Simulation summary

compound & space group & functional & cell volume per atom [Å³ per atom] \\
\hline
AlGeRe & P4/nmm, tetragonal & DFT-r2SCAN & 14.3 \\
La$_2$N$_6$Ta$_2$Th & I4/mmm, tetragonal & DFT-r2SCAN & 15.0 \\
AsBa$_2$F & P2$_1$/c, monoclinic & HSE06+D3 & 29.2 \\
Sm$_3$Sc(HO$_2$)(SeO$_4$)$_4$(OH)$_3$·4H$_2$O & P1, triclinic & r2SCAN+rVV10 & 10.8 \\